Calculated properties

compound & system & functional & E_vac − E_CBM [eV] \\
\hline
ordered SnSe₀.₇₅Te₀.₂₅ & freestanding sheet, in-plane εxx = εyy = +2.25% & HSE12s & 3.3 \\
zinc chloride (ZnCl₂) & freestanding sheet, in-plane εxx = εyy = -0.75% & HSEsol & 2.5 \\